DFT results

| formula | space group | system | functional | remark | result |
|---|---|---|---|---|---|
| SiCl₂F₂ surface species on C54-TiSi₂(131) with Si and Ti in the outermost layer (axis lengths a < b < c) | - | - | optB88-vdW//rev-vdW-DF2 | the same calculation in rev-vdW-DF2 missed its lab check | adsorption energy (negative if bound) -0.78 eV; formation energy (against HF(g), SiH4(g), HCl(g) and H2(g)) -5.06 eV |
| Si(100)-(2×1):H with one H bonded to each Si of every dimer | - | band of the Ru-C stretch of CH bonded to two C and Ru (the higher in wavenumber of 2 such; one mode per cell) at the reacting site after the step Si-H* + RuCp2 → Si-Ru(C5H5)* + CpH, 1.2 nm² cell | PBEsol | not checked against measurements; the product may have lower forms; rough, from few k-points | infrared intensity (per cell, summed over both in-plane directions) 16 km/mol |
| amorphous SiO2 with 4.1 OH per nm² | - | tricarbonyl(trimethylenemethane)ruthenium adsorbed on a full inhibitor layer of butylphosphonic acid (bound by BuPO3H2 + OH* → PC4H10O3* + H2O; 3.4 per nm²), less one molecule per cell,, 1.45 nm² cell | transition-state theory on optB88-vdW//r2SCAN+rVV10 | not checked against measurements; one patch of a glass that a learned potential made; the slab has a lower form; with estimated vibrations | Arrhenius activation energy of molecular desorption (250 °C) 0.83 eV; log10 of the rate constant of molecular desorption in s⁻¹ (150 °C) 7.6; log10 of the rate constant of molecular desorption in s⁻¹ (250 °C) 9.5; log10 of the rate constant of molecular desorption in s⁻¹ (350 °C) 10.8 |
| reaction Al(iPr-amd)Cl* → AlCl* + iPr-amd* on Al/Co-terminated CoAl(110) | - | iPr-amd: N,N'-diisopropylacetamidinate | harmonic transition-state theory on rev-vdW-DF2 | this method missed its lab check on barriers | log10 of the backward rate constant in s⁻¹ (300 °C, per site at unit coverages) 9.0 |
| the gas-phase reaction Ru(C2H5)Cp(CO) + Si(OH)(CH3)(OSiH3)2 → RuH(OSi(CH3)(OSiH3)2)(C2H5)Cp(CO) | - | second reactant: a molecular model of a silanol beside a methyl; surface modeled: a low-k organosilicate | PBE0-D3(BJ)//ωB97X-D3(BJ) | not checked against measurements; a species has a lower, rearranged form | reaction enthalpy at 298 K 26.1 kJ/mol |
| t-phase ZrO₂ (P42/nmc) with 6.25% Y (cation-site basis) and 1.56% compensating O vacancies (O-site basis) | - | stress-free, one quasi-random Zr30Y2O63 cell | LDA | the same calculation in r2SCAN+rVV10 missed its lab check | mean static permittivity (at fixed strain) 35.7; lowest principal static permittivity (at fixed strain) 23.5; middle principal static permittivity (at fixed strain) 40.2; highest principal static permittivity (at fixed strain) 43.4 |
| monoclinic zirconium(IV) oxide | #14 | zirconium self-interstitial, charge +1, spin 1/2, about C1 symmetry, nucleus: O with 4 Zr at 2.13 to 2.28 Å, 3.41 Å from the atom with the most spin | HSE06 | - | isotropic ¹⁷O hyperfine coupling a -8.26 MHz; axial ¹⁷O hyperfine coupling b (A∥ = a + 2b) -2.60 MHz; quadrupole coupling eQVzz/h of ¹⁷O -0.91 MHz; field-gradient asymmetry η 0.16; net spin on the atom (in its Voronoi cell) 0.039 electrons; net s spin on the atom (in its PAW sphere) 0.001 electrons |
| gaseous CrO2Br⁺ | - | singlet, cation of: bromodioxochromium | PBE0-D3(BJ)//ωB97X-D3(BJ) | a ground state's spin is unsure | electronic energy of the triplet relative to the singlet 0.09 eV |
| Al(C₂H₅)₃ + N₂H₄ → Al(NH₂NH)(C₂H₅)₂ + C₂H₆ (gas-phase protonolysis) | - | - | transition-state theory with Eckart tunneling on PBE0-D3(BJ)//ωB97X-D3(BJ) | the same calculation in ωB97M-V missed its lab check on rates | log10 of the rate constant in cm³ molecule⁻¹ s⁻¹ (100 °C, high-pressure limit) -15.3; log10 of the rate constant in cm³ molecule⁻¹ s⁻¹ (200 °C, high-pressure limit) -15.1; log10 of the rate constant in cm³ molecule⁻¹ s⁻¹ (300 °C, high-pressure limit) -15.0; log10 of the rate constant in cm³ molecule⁻¹ s⁻¹ (400 °C, high-pressure limit) -14.8 |
| a shorted capacitor of wurtzite GaN (0001) between N-ended TaN(111) electrodes | - | 8 cation planes thick, rock-salt TaN strained to fit the film, abrupt single-domain model, at the interface that the polarization points toward | r2SCAN+rVV10 | not checked against measurements; an electrode reconstructed | distance from the film's outermost cations to the electrode's first plane 1.94 Å; buckling of the electrode's first plane 0.00 Å; Bader charge of the nearer half of the electrode -3.33 e/nm²; mean Bader charge of the film's outermost N -1.61 e; greatest height of the film's N beyond its outermost cations -0.62 Å |
| Gd–Ge co-doped polar o-phase Hf₀.₅Zr₀.₅O₂ (Pca2_1) with Gd on 6.25% and Ge on 3.12% of cation sites, compensated by vacancies on 1.56% of O sites | - | stress-free, one quasi-random Zr15Hf14Gd2GeO63 cell, uniform polarization reversal through the tetragonal structure | r2SCAN | not checked against measurements | switching barrier 39.5 meV per formula unit; energy of the reversed state relative to the start, with the dopants left in place 23.0 meV per formula unit; spontaneous polarization (half the charge switched along c) 43.4 μC/cm² |
| β-trisilicon tetranitride | #176 | phosphorus substitutional on silicon, net spin 1 μB at charge 0 and 0 μB at charge -1, in a metastable form at charge 0 | r2SCAN | one charge is never the lowest (negative U); it has rearranged away from the named sites; one vibration describes it poorly; such values missed their lab check | Huang Rhys factor (charge 0, from the geometry of charge -1) 29; effective phonon energy (charge 0, along the 0/-1 configuration coordinate) 65 meV; Huang Rhys factor (charge -1, from the geometry of charge 0) 54; effective phonon energy (charge -1, along the 0/-1 configuration coordinate) 44 meV; emission width at 0 K (hole capture at charge -1) 0.43 eV |